Calculated properties

compound; system; functional; remark; result
3C-SiC; P at the Si position, in its lowest form at each charge; r²SCAN; not checked against measurements; "relaxation volume in charge state +1 with the Fermi level at the valence band maximum -2.5 Å³; V_rel (q = +1, EF = CBM) -2.9 Å³; dΔE_f/dε for (001) in-plane biaxial strain (positive in tension), q = +1, εF = 0 at the VBM 47 meV/%; rate of change of formation energy with axial tensile strain, stress applied along [110] only, charge +1, electron chemical potential at the valence band maximum 25 meV/%"
ferroelectric orthorhombic HfO2; Ti at the Hf position, in its lowest form at each charge; HSE06; not checked against measurements; "relaxation volume in charge state -1 with the Fermi level at the valence band maximum -1.1 Å³; V_rel (q = -1, EF = CBM) -2.5 Å³"
Si; Tl substitutional, in its lowest form at each charge; DD-r2SCAN; -; "relaxation volume ΔV_rel of the 0 charge state 12.5 Å³; strain derivative of the formation energy in charge state 0 under tensile biaxial strain in the (001) plane -97 meV/%; rate of change of the formation energy with uniaxial-stress tensile strain along [110], q = 0, lowest value over orientations -72 meV/%; strain derivative of the defect formation energy for uniaxial stress along [110] (tensile strain positive), charge state 0, maximum over defect orientations -19 meV/%"